According to r²SCAN+rVV10, the band of the O-H stretch of weakly hydrogen-bonded OH bonded to Si (one mode per cell) at the reacting site before the step O-H* + SiMe3(NMe2) → O-SiMe3* + HNMe2 on α-quartz SiO2(10-10) slab with vicinal silanols at 7.6 per nm² (supercell cross-section 1.3 nm²) (remark: not checked against measurements) has an infrared intensity (per cell, field normal to the surface) of 8.9 km/mol.